GGA-PBEsol gives Al4Sb3As (P-43m) a volume of 27.6 Å³ per atom. GGA-PBE gives the (100) surface plane of orthorhombic GdScO3 (5.8-Å-thick slab) an ionization energy of 5.54 eV.